When rhombohedral FeLa₂BiO₆ (R3̄) (uniaxial [11̄00] strain of +1.6%) is calculated with MACE-MPA-0 (machine-learned potential), the total energy per atom referenced to zero strain is 1.307 meV/atom and the longitudinal stress in uniaxial tension (+) or compression (−) is 1.728 GPa.